formation of Nb(CH₃O)₄(HCHO) and CH₄ from Nb(CH₃O)₅ and CH₃ via gas-phase abstraction / r2SCAN-D4//ωB97X-D3(BJ) (remark: the same calculation in ωB97M-V missed its lab check on activation energies) / enthalpy of the doublet transition state relative to the separated reactants at 298 K: 22.5 kJ/mol
amorphous In-Ga-Zn oxide (In:Ga:Zn = 5:1:3), O atom (bonded to 3 In and 1 Zn; 2.68 Å from the defect) at an O vacancy with one H 3.7 Å away (charge +1; as H on metal; the missing O was bonded to 3 In and 1 Zn; the metals nearest to the vacant site are Zn at 1.6 Å, In at 2.1 Å, In at 2.6 Å, Zn at 3.0 Å and In at 3.0 Å) / r2SCAN (remark: such values missed their lab check; a learned potential made the glass) / oxygen-17 quadrupolar coupling C_Q: 1.71 MHz / asymmetry ηQ of the quadrupole coupling tensor: 0.67
alpha-GaN, F–Sn defect pair (Fᵢ–Sn_{Ga}), charge +1, spin 1/2, about C1 symmetry, nucleus: Ga with 4 N at 1.94 to 1.95 Å, 1.95 Å from the atom with the most spin / PBEsol on HSE06 geometries / ⁶⁹Ga nuclear quadrupole coupling eQV_zz/h: 15.0 MHz / net unpaired spin inside the atomic Voronoi polyhedron: -0.004 electrons
HfO2 (Pca21), C on O's site next to N on O's site, charge -1, at a 4-fold site of O, C1 symmetry, local vibrational mode: the only one, mainly a stretch of Hf-C / HSE06 at r2SCAN's lattice (remark: its lab check passed, but had no case like this; may lie within the host's longitudinal optical band) / harmonic frequency: 805 cm-1
Al(CH₃CH(CH₂)CH₃)(Me-amd)* → Al(Me-amd)* + CH₃CH(CH₂)CH₃* on the Al/Ru-terminated RuAl(110) surface, Me-amd: N,N'-dimethylacetamidinate / rev-vdW-DF2 (remark: this method missed its lab check) / activation energy (Ea) relative to the adsorbed reactant state: 0.36 eV
P-site vacancy close to the HfO₂/InP(001) interface (In-terminated substrate), 4.9 Å into the InP from interface 2, the lower cation-terminated (001) face of InP against HfO2, at a site bonded to 4 In / HSE06 (remark: one site in one model; a metastable level; this method missed its lab check) / Et − Ev (0/-1), a-HfO₂: 2.25 eV / depth of the (0/-1) defect level below the conduction band edge of amorphous HfO₂: 3.31 eV
(101) surface of α-cristobalite SiO₂ with 4.9 Q³ silanols/nm², band of the O-H stretch of hydrogen-bonded OH bonded to Si (one mode per cell) at the reacting site before the step O-MoOCl3* + NH3 → O-MoOCl2(NH2)* + HCl (earlier: MoOCl4 binds at O-H and loses Cl as HCl), simulation cell of 1.6 nm² / r2SCAN+rVV10 (remark: such values missed their lab check in r2SCAN+rVV10; rough for a hydrogen-bonded group) / anharmonic wavenumber estimated from a Morse potential: 3460 cm-1
gaseous PdCl2(tmeda)⁺, doublet, cation of: dichloro(tetramethylethylenediamine)palladium / ωB97X-D3(BJ) / vibrational zero-point energy: 6.337 eV
alpha-Al₂O₃ (R-3c, rhombohedral), Zr–Cl defect pair (Zr_{Al}–Cl_{O}), charge 0, spin 1, about C1 symmetry, nucleus: O with 3 Al at 1.78 to 1.92 Å and 1 Zr at 2.11 Å, 2.11 Å from the atom with the most spin / HSE06 (remark: the ground state is unsure; the sign means little, as η is near 1) / oxygen-17 quadrupole coupling constant (QCC): 2.22 MHz / asymmetry of the EFG tensor: 0.94
O-site Cl in amorphous In-Zn mixed oxide ([In]:[Zn] = 2:1), on a fourfold-coordinated O site with In neighbors at 2.10, 2.18, 2.26 and 2.26 Å in the defect-free host / HSE06 (relaxed in HSE06) (remark: a learned potential made the glass; not checked against measurements; one site in one model) / Fermi level, counted upwards from the conduction band minimum, at which the ion takes two electrons and parts into a neutral O vacancy and a distant ion (charge +1): 0.69 eV
the reaction Ir(C2H4)2(Cp)* → Ir(cyclo[CCHCHCHCH])(C2H4)2* + H* on Ir(111) precovered with 5.6 CO per nm², 1.61 nm² cell / harmonic transition-state theory on r2SCAN+rVV10//rev-vdW-DF2 (remark: the same calculation in rev-vdW-DF2 missed its lab check on clean surfaces' barriers; any barrier to entering the layer is left out; may be too fast, as any rise to the separated fragments isn't counted) / common logarithm of the reaction probability per surface collision from the gas phase at 300 °C, layer blocking not included: 0.0
β-Si₃N₄(0001) (NH₂: 6.0 nm⁻², NH: 6.0 nm⁻²), band of the antisymmetric Si-N stretch of NH2 bonded to two Si (one mode per cell) at the reacting site before the step N-MoCl4* + NH3 → N-MoCl3(NH2)* + HCl (earlier: MoCl5 binds at N-H and loses Cl as HCl; one surface proton had also moved), simulation cell of 1.5 nm² / rev-vdW-DF2 (remark: not checked against measurements; less sure, as it couples to atoms that were held) / IIR per cell (E ⊥ surface): 0.4 km/mol
GaF₃(01-12) surface with one added formula unit of GaF₃, ligand transfer F* + Hhfac → hfac* + HF, which hands hfac to the added Ga atom (originally bonded to 6 F), cell area 2.01 nm² / rev-vdW-DF2//r2SCAN+rVV10 (remark: r2SCAN+rVV10 missed its lab check on barriers; a bond has opened before the start, over an unknown barrier; a lower path may exist; a surface atom is also pulled from its site; the barrier may be largely the molecule's release from another site) / E(TS) − E(adsorbed state): 0.56 eV / TS energy relative to separated reactants: -0.14 eV / Ea,rev (from the adsorbed products): 0.61 eV
clean (110) InP, reaction In(CH3)3(g) → In(CH3)2* + CH3* (dissociative adsorption; In(CH3)2 goes to the P atom and CH3 to the In atom) at two bonded surface atoms (bare In and bare P), simulation cell of area 1.47 nm² / rev-vdW-DF2//r2SCAN+rVV10 (remark: not checked against measurements; other bonds change too) / ΔE_rxn (separated reactants → product): -1.31 eV
additional antimony atom in the amorphous Ni₅₀Ta₅₀ matrix, initially placed in the largest voids and relaxed, averaged over sites / RPBE on r2SCAN geometries (remark: the same calculation in r2SCAN missed its lab check; a learned potential made the glass; other atoms move most in some hops; single hops understate the barrier to diffusion) / lowest single-hop migration barrier: 1.75 eV
gas-phase abstraction Rh(C2H4)2(acac) + Br → Rh(CH3C(O)CHC(CH2)O)(C2H4)2 + HBr, acac: acetylacetonate / ωB97M-V//ωB97X-D3(BJ) (remark: this method missed its lab check on activation energies) / enthalpy of the doublet transition state relative to the separated reactants at 298 K: 39.7 kJ/mol
reaction Ni(CH2CHCH2)(Cp)* → Ni(CH2CCH2)(Cp)* + H* on Si-terminated NiSi2(111) precovered with 5.2 I per nm², A = 1.15 nm² / harmonic transition-state theory on RPBE//rev-vdW-DF2 (remark: may be too fast, as any rise to the separated fragments isn't counted; the reactant is unbound in this method, so this means little) / log10 k_fwd (s⁻¹) at 200 °C: 0.5 / log10 k_fwd (s⁻¹) at 300 °C: 2.7 / log10 k_fwd (s⁻¹) at 400 °C: 4.2
Si(100)-2×1 fully terminated by H–Si–Si–H dimers, reaction Si-H* + SiH3(NMe2) → Si-SiH3* + HNMe2 (ligand exchange on a hydrogen-ended surface), simulation cell of area 1.18 nm² / transition-state theory on HSE06-D3(BJ)//r2SCAN+rVV10 (remark: not checked against measurements) / log10 k for the surface reaction of the adsorbed reactant (k in s⁻¹, 300 °C): 3.5 / log10 k for the surface reaction of the adsorbed reactant (k in s⁻¹, 400 °C): 4.7
4H-SiC, Ge–Be defect pair (Ge_{Si}–Be_{Si}), 4H polytype, charge -1, spin 1/2, on the hexagonal site of Si and the hexagonal site of Si, about C1 symmetry, nucleus: Si with 4 C at 1.86 to 1.90 Å, 1.86 Å from the atom with the most spin / HSE06 (remark: the isotropic part lacks core polarization) / isotropic part of the ²⁹Si hyperfine tensor: 28.4 MHz / anisotropic ²⁹Si hyperfine constant b (A∥ = a + 2b): -1.37 MHz
a single In adatom at a B step (with a triangular microfacet) of Ag(111) / transition-state theory on RPBE with r2SCAN+rVV10's prefactor (remark: the same calculation in r2SCAN+rVV10 missed its lab check on barriers; the prefactor is assumed, and may be tenfold off; only a scale, as the barrier is under 3 kT) / push-out rate per path for descending the step at 250 °C: 1e+11 s⁻¹ / push-out rate per path for descending the step at 400 °C: 1.7e+11 s⁻¹
vapor-phase conversion of WOCl₄ and In(CH₃)₃ into WO(CH₃)Cl₃ and In(CH₃)₂Cl by exchange of ligands / ωB97X-D3(BJ) / R_W–Cl (reacting bond in reactant 1): 2.28 Å / MBO of the reacting W–Cl bond in reactant 1: 1.10 / Hirshfeld stockholder charge of the first reactant's tungsten atom: 0.69 e / reacting In-C bond distance in reactant 2: 2.15 Å / Mayer bond order in reactant 2 of the In–C bond involved in the reaction: 1.03 / Hirshfeld charge on In in the second reactant: 0.60 e
cubic Mo (Im-3m, cubic), Re on Mo's site at the 1/2⟨111⟩ 71° mixed dislocation, b = 1/2⟨111⟩, line direction ⟨111⟩, slip plane (110), defect spacing of 8.1 Å along the line / PBEsol (remark: the same calculation in r2SCAN missed its lab check in other metals) / segregation energy to the dislocation, sign chosen so that positive means attraction: 0.24 eV
gaseous MnMe, name: methylmanganese / binary-encounter-Bethe (BEB) theory on G0W0 levels//ωB97X-D3(BJ) (remark: not checked against measurements; a ground state's spin is unsure) / Maxwellian electron-impact ionization rate coefficient at Te = 2 eV: 8.2e-16 m³/s / Maxwellian electron-impact ionization rate coefficient at Te = 3 eV: 4e-15 m³/s / Maxwellian electron-impact ionization rate coefficient at Te = 5 eV: 1.7e-14 m³/s / Maxwellian electron-impact ionization rate coefficient at Te = 10 eV: 6.7e-14 m³/s
orthorhombic TiSi₂ (Cmcm, orthorhombic), Al-on-Si substitution (Al_{Si}), most favorable crystallographically distinct site / RPBE on r2SCAN geometries (remark: not checked against measurements) / Al impurity formation energy, referenced to bulk Al and bulk Si: -0.09 eV
Ta (Im-3m), free-standing 1.97 nm diameter [111] nanowire, 48 atoms per repeat, 300 K, current along the wire / RPBE on rescaled r2SCAN geometries (remark: not checked against measurements; the k-mesh may miscount a channel) / ballistic quantum conductance at ΔEF = -0.2 eV: 29.6 G₀ / ballistic quantum conductance at ΔEF = -0.1 eV: 27.1 G₀ / ballistic quantum conductance at ΔEF = +0.1 eV: 28.8 G₀ / ballistic quantum conductance at ΔEF = +0.2 eV: 28.6 G₀
Rh(111) with 4.0 Cl per nm² on its terrace, etch step *RhCl2 + *Cl → RhCl3(g) (the Rh is an adatom, and takes Cl from the terrace), 0.99 nm² cell / r2SCAN+rVV10 (remark: its electronic state is in doubt; r2SCAN+rVV10's magnetism here may be an artefact) / atomic charge of the reacting Cl atom at the transition state from Bader analysis: -0.43 e
w-AlN, C–Be defect pair (C_{N}–Be_{Al}), minimum-energy configuration at every charge state / HSE06 (remark: a doubtful electronic state; not checked against measurements) / thermodynamic transition level ε(0/-1) relative to the valence band maximum at a hydrostatic volumetric strain of -1.5%: 1.743 eV / thermodynamic transition level ε(0/-1) relative to the valence band maximum at a hydrostatic volumetric strain of +1.5%: 1.761 eV / ε(0/-1) − E_VBM at -2% biaxial (001) strain: 1.922 eV / ε(0/-1) − E_VBM at +2% biaxial (001) strain: 1.574 eV / (0/-1) charge transition level above the VBM at -1% strain under uniaxial stress along [100], most favorable defect orientation: 1.797 eV / (0/-1) charge transition level above the VBM at +1% strain under uniaxial stress along [100], most favorable defect orientation: 1.727 eV
cubic BP (F-43m, cubic), P on B's site at the P core of the 30° Shockley partial, Burgers vector 1/6⟨112⟩, line along ⟨110⟩, glide plane (111), core structure: glide set, with its core atoms paired along the line, one defect per 12.8 Å of line / dielectric-dependent r2SCAN hybrid on r2SCAN geometries (remark: the same calculation in r2SCAN missed its lab check in Si) / segregation energy from the bulk (charge state +2) to the dislocation core (charge state 0), Fermi level at mid-gap, sign chosen so that positive means attraction: 0.94 eV
N diffusion along the Σ7 (21-30)[0001] symmetric tilt grain boundary in hcp Ru / RPBE (remark: the same calculation in r2SCAN missed its lab check) / interstitial N migration energy along [0001]: 0.50 eV / interstitial N migration energy along [4-510]: 1.67 eV
an O vacancy near the interface of SiO2 on Ge(001), 2.8 Å into the amorphous SiO2 from interface 2, at a site bonded to 2 Si / HISS (remark: one site in one model; shallow levels aren't counted) / stable charge state throughout the Ge band gap: 0.00 e
wurtzite ZnO (P63mc), Ag on Zn's site next to S on O's site, in its lowest form at each charge / r2SCAN (remark: not checked against measurements) / minimum principal component of the elastic dipole tensor for q = 0 (positive = expansive): 12.2 eV / P2 (q = 0), elastic dipole tensor eigenvalue with P1 ≤ P2 ≤ P3 (positive for expansion): 18.2 eV / largest principal value of the elastic dipole tensor in charge state 0 (positive for lattice expansion): 18.2 eV
amorphous In-Ga oxide (In:Ga = 1:5), Ga atom (with a share of the trapped electrons; neighbours O at 1.90, 1.90 and 1.94 Å; nearest metal Ga at 2.66 Å; 1.47 Å from the defect) at an O vacancy (charge 0; the missing O was bonded to 1 In and 2 Ga; nearest metals Ga at 1.5 Å, Ga at 1.7 Å, In at 2.2 Å, Ga at 3.5 Å and Ga at 3.6 Å) / LAK on r2SCAN geometries (remark: such values missed their lab check; a learned potential made the glass) / NQCC C_Q for Ga-71: -21.0 MHz / asymmetry ηQ of the quadrupole coupling tensor: 0.56